WSnS$_{2}$TeSe [P3m1] / r²SCAN (remark: doubtful: it includes the strain energy of another functional's geometry) / alloy formation enthalpy from the P3m1 parent compounds SnWS$_{2}$Se$_{2}$ and SnWS$_{2}$Te$_{2}$ 29.25 meV atom⁻¹